Computed values

According to r2SCAN+rVV10, C13H20N2O (P-1) has a nearest neighbours (H–N) of 1.03 Å, a nearest neighbours (C–H) of 1.08 Å, a nearest neighbours (C–O) of 1.24 Å, a nearest neighbours (C–N) of 1.35 Å and a nearest neighbours (C–C) of 1.38 Å.
According to r2SCAN+U, CoO₆RbTe (P312, No. 149) has a nearest neighbours (Co–O) of 1.86 Å, a nearest neighbours (Te–O) of 1.93 Å and a nearest neighbours (Rb–O) of 2.88 Å.